First-principles data

HfVInC (P-3m1) by PBEsol -> density of states within about 0.2 eV of the Fermi level 0.569 states/eV per atom, shear modulus (Hill average) 97.63 GPa, Young's modulus (Hill average) 239.0 GPa, elastic constant C11 278.9 GPa, elastic constant C12 64.79 GPa, elastic constant C13 89.65 GPa
Nb2Pd (Fmmm), (100) plane strained biaxially by +1%, remaining dimensions unchanged by HSE12s -> density of states within about 0.2 eV of the Fermi level 0.582 states/eV per atom, mean Fermi velocity 5.982 10⁵ m/s, energy relative to the unstrained cell 4.265 meV/atom, mean in-plane stress, positive in tension 3.973 GPa
MgZrZn2 (Fm-3m) by vdW-DF-cx -> density of states within about 0.2 eV of the Fermi level 0.323 states/eV per atom, mean Fermi velocity 5.424 10⁵ m/s
C15 ZrCo2 (Fd-3m), +1.6% uniaxial strain along [001] by WC -> density of states within about 0.2 eV of the Fermi level 1.279 states/eV per atom
MoPt2Au2 (P-3m1), +1% uniaxial strain along [1-100] by vdW-DF3-opt1 -> density of states within about 0.2 eV of the Fermi level 0.866 states/eV per atom, energy relative to the unstrained cell 0.605 meV/atom, uniaxial stress, positive in tension 1.158 GPa
YIr (P6_3/mmc) by r2SCAN (remark: doubtful) -> density of states within about 0.2 eV of the Fermi level 0.961 states/eV per atom
Au2Mg3 (R-3m) by PBEsol -> density of states within about 0.2 eV of the Fermi level 0.399 states/eV per atom, elastic constant C11 47.29 GPa, elastic constant C12 41.95 GPa, elastic constant C13 59.13 GPa, elastic constant C33 114.7 GPa, elastic constant C44 19.46 GPa
Nb8Ag (I4/mmm), (001)-plane biaxial strain: -1% by r2SCAN+SOC -> density of states within about 0.2 eV of the Fermi level 0.924 states/eV per atom
YTiAu2Ge2 (P3m1) by r2SCAN -> density of states within about 0.2 eV of the Fermi level 0.346 states/eV per atom, spin polarisation near the Fermi level 75.83 %, largest spin moment on one atom 1.009 μB
ordered Sn0.5Ge0.5 (P-3m1), (0001)-plane biaxial strain: +1.6% by SCAN -> density of states within about 0.2 eV of the Fermi level 0.200 states/eV per atom, mean Fermi velocity 4.055 10⁵ m/s
Y2NiZnSi2 (Pmm2), at 2.5 GPa by r2SCAN -> density of states within about 0.2 eV of the Fermi level 0.531 states/eV per atom
BaAu4Sb (F-43m) by HSE06 -> density of states within about 0.2 eV of the Fermi level 0.295 states/eV per atom